Simulation summary

tetragonal Pt-In compound PtIn5(100) surface (#140), 10.5 Å thick film | DFT-r2SCAN | mean distance to the nearest neighbour 2.826 Å | distance between the film's outermost nuclei 9.329 Å | shortest distance between two atoms 2.747 Å
tetragonal Ta-Rh-Pt compound Ta5RhPt4(101) surface (#123), 11.1 Å thick film | DFT-r2SCAN | mean distance to the nearest neighbour 2.733 Å | distance between the film's outermost nuclei 10.77 Å | shortest distance between two atoms 2.631 Å
BiAs3S6 (P21/m), sheet, 1 layer | r2SCAN+D3(BJ) | mean distance to the nearest neighbour 2.369 Å | height between the outermost atoms 9.416 Å | lattice constant a 3.637 Å | lattice constant b 12.79 Å
rhombohedral SnAsSe3 (#160), two-dimensional (2D) nanosheet, 2-layer | r2SCAN+D3(BJ) | mean distance to the nearest neighbour 2.702 Å | height between the outermost atoms 16.08 Å | mean spacing of the layers 9.481 Å
tetragonal Ru-In compound RuIn3(100) surface (#136), 10.5 Å thick film | DFT-r2SCAN | mean distance to the nearest neighbour 2.670 Å | distance between the film's outermost nuclei 8.918 Å | shortest distance between two atoms 2.551 Å
tetragonal Fe-Pt-Ni compound Fe4Pt5Ni4(101) surface (#87), 6.9 Å thick film | DFT-PBEsol | mean distance to the nearest neighbour 2.453 Å | distance between the film's outermost nuclei 6.372 Å | shortest distance between two atoms 2.367 Å
Cu3Au-type Pd3Sn(311) surface, 4.8 Å thick film | DFT-PBEsol | mean distance to the nearest neighbour 2.644 Å | distance between the film's outermost nuclei 3.670 Å | shortest distance between two atoms 2.631 Å
orthorhombic TlCNS(010) surface (#57), 16.7 Å thick film | DFT-r2SCAN | mean distance to the nearest neighbour 1.731 Å | distance between the film's outermost nuclei 15.54 Å | shortest distance between two atoms 1.181 Å
La3Ag2Zn (P4/mmm), (110) surface, 7.9 Å film | DFT-r2SCAN | mean distance to the nearest neighbour 3.184 Å | distance between the film's outermost nuclei 5.475 Å | shortest distance between two atoms 3.131 Å
Y2HfGa2 (P4/mbm), (100) surface, 14.5 Å film | DFT-r2SCAN | mean distance to the nearest neighbour 2.803 Å | distance between the film's outermost nuclei 13.29 Å | shortest distance between two atoms 2.602 Å
rhombohedral ZnPbF6 (zinc lead fluoride) (#148), (10-10) face, 4.6 Å thick film | DFT-PBEsol | mean distance to the nearest neighbour 1.953 Å | distance between the film's outermost nuclei 5.564 Å | shortest distance between two atoms 1.763 Å
tetragonal Pd-Cu compound Pd5Cu4(110) surface (#139), 22.7 Å thick film | DFT-r2SCAN | mean distance to the nearest neighbour 2.625 Å | distance between the film's outermost nuclei 21.00 Å | shortest distance between two atoms 2.571 Å
monoclinic IrSnS4 (iridium tin sulfide) (#12), two-dimensional (2D) nanosheet, 4-layer | r2SCAN+D3(BJ) | mean distance to the nearest neighbour 2.390 Å | height between the outermost atoms 18.97 Å | mean spacing of the layers 5.407 Å
VSb3Se8 (R-3m), sheet, 1 layer | r2SCAN+D3(BJ) | mean distance to the nearest neighbour 2.622 Å | height between the outermost atoms 3.337 Å | lattice constant a 7.583 Å
trigonal V-W compound V2W(10-10) surface (#164), 11.0 Å thick film | DFT-r2SCAN | mean distance to the nearest neighbour 2.488 Å | distance between the film's outermost nuclei 9.472 Å | shortest distance between two atoms 2.363 Å
cubic Sc-Hf-Zn compound ScHfZn2(110) surface (#225), 4.6 Å thick film | DFT-r2SCAN | mean distance to the nearest neighbour 2.716 Å | distance between the film's outermost nuclei 3.191 Å | shortest distance between two atoms 2.553 Å